- α-cristobalite SiO2(101) with 4.9 single silanols per nm², etch step (*O)3SiF + H2O(g) → (*O)2SiF(OH) + *OH (H2O breaking the Si-O back bond; biaxially strained by +4%), 1.76 nm² cell: r2SCAN+rVV10 (remark: the reference surface relaxed to a lower form; charges from the smooth valence density) Bader charge of the reacting Si atom at the transition state 3.26 e, Bader charge of the reacting H atom at the transition state 0.67 e